* NbSSe, freestanding sheet, both in-plane lattice constants changed by +1%: GFN1-xTB (tight binding) density of states within about 0.2 eV of the Fermi level 1.553 states/eV per atom, energy relative to the unstrained cell 1.672 meV/atom, mean in-plane stress, positive in tension 0.694 N/m
* trigonal Rh-Ru-Ag compound RhRu₂Ag (P3m1), lattice parameters set to RhCo₂Ag values: AM05 density of states within about 0.2 eV of the Fermi level 0.964 states/eV per atom, mean Fermi velocity 3.987 10⁵ m/s
* tetragonal Mn-Fe-Co compound MnFeCo₆ (P4/mmm): DFT-PBE density of states within about 0.2 eV of the Fermi level 1.455 states/eV per atom, spin polarisation near the Fermi level -19.96 %, largest spin moment on one atom 2.547 μB
* monoclinic Mn-Co-Ni compound Mn₂CoNi (P2/m): DFT-r2SCAN density of states within about 0.2 eV of the Fermi level 1.520 states/eV per atom, mean Fermi velocity 2.654 10⁵ m/s
* tetragonal zinc zirconium bismuth arsenide Zn₄ZrBi₂As₂ (P4/mmm): DFT-PBEsol density of states within about 0.2 eV of the Fermi level 0.406 states/eV per atom
* Co2PtNi (Pmmm), on the lattice of Co2PtPd: DFT-PBE density of states within about 0.2 eV of the Fermi level 1.206 states/eV per atom, mean Fermi velocity 2.680 10⁵ m/s, spin polarisation near the Fermi level -72.97 %, largest spin moment on one atom 1.905 μB
* monoclinic ordered Ge₀.₅Si₁.₅C₃ (Cm), +2.4% biaxial strain parallel to (010): r²SCAN+D3(BJ) density of states within about 0.2 eV of the Fermi level 0.143 states/eV per atom
* rhombohedral manganese cobalt tin antimonide Mn₂Co₄SnSb (R-3m), lattice parameters set to Mn₂Co₄GeSb values: DFT (LDA) density of states within about 0.2 eV of the Fermi level 0.627 states/eV per atom, spin polarisation near the Fermi level -22.31 %, largest spin moment on one atom 3.009 μB